Crystal	System	Method	Remark	log10 of the forward rate constant in s⁻¹ at 200 °C	log10 of the forward rate constant in s⁻¹ at 300 °C	log10 of the forward rate constant in s⁻¹ at 400 °C
reaction AlH3(N(CH3)3)* → AlH3* + N(CH3)3* on Ru(0001) precovered with 13.8 Al per nm²	A = 1.02 nm²	harmonic transition-state theory on RPBE//rev-vdW-DF2	an adsorbed state may be short-lived; the surface itself rearranges; no saddle, as the path falls straight to the products; may be too fast, as any rise to the separated fragments isn't counted	10.5	10.8	11.0